Computed values

Compound & Space group & System & Theory & Remark & Result \\
\hline
ThRhSi$_{3}$ & I4mm & - & optB88-vdW & - & density of states N(E) averaged over approximately E$_{F}$ ± 0.4 eV 0.374 states/eV per atom \\
Zn$_{3}$SSe$_{2}$ & Cmc2$_{1}$ & (100) facet, 17.6 Å thick film & r2SCAN & - & surface energy 0.4 J/m^2 \\
Cd2SeTe & R3m & neutral Cd-on-Te antisite (site 2 of 2), 32-atom cell, from the pure elements & MACE-MPA-0+D3(BJ) (machine-learned potential) & - & E$_{form}$ 2.4 eV \\
WMoN2 & Pmm2 & Sb substituting for W, 12.5% Sb & PBE & - & density of states N(E) averaged over approximately E$_{F}$ ± 0.4 eV 0.482 states/eV per atom \\
gamma-Ge3N4 & Fd-3m & In substituting for Ge (4-fold site), 1 in 12 & PBE & doubtful: it includes the strain energy of another functional's geometry & energy of substitution 1.9 eV \\
PtPdSi$_{2}$ & Pmn2$_{1}$ & - & PET-OMat-S (machine-learned potential) & - & V/N 15 Å^3/atom \\
PtAgCu3 & R3m & - & EAM (force field) & - & V/N 14 Å^3/atom \\
Rh$_{2}$Sn & Pnma & (100) facet, 5.5 Å thick film & PBEsol & - & E$_{vac}$ − E$_{F}$ 4.3 eV \\